Calculated properties

With ωB97M-V//ωB97X-D3(BJ), we obtain for gaseous MoBr(CO)3⁺ (cation of: bromotricarbonylmolybdenum) a ground-state spin multiplicity of 3.